1. Mg6MnGa2 (space group P-62m, #189): DFT-LDA (remark: not the ground state) N(E) within ~0.2 eV of EF 0.635 states/eV per atom, spin polarization near the Fermi level -49.66 %, highest spin moment of any atom 3.212 Bohr magnetons
2. LaPt2SnP (space group P4/nmm): HSE06 hybrid DFT calculated energy gap 0.00 eV
3. La4AgAu3Si4 (space group Imm2, #44): DFT (PBEsol) (remark: doubtful: the cell and its end members may not have kept one structure) mixing energy relative to LaAuSi and LaAgSi in the P63/mmc structure 2.242 meV/atom
4. Ti2Pt6CuAg3 (space group Cm, #8): HSE06 hybrid DFT E_f -0.51 eV atom⁻¹